First-principles data

compound & space group & method & electron mass (in the ab plane) [m_e] & electron mass (along c) [m_e] \\
\hline
CaBi$_2$F$_8$ & I4/mmm, No. 139 & DFT-r2SCAN & 0.47 & 0.82 \\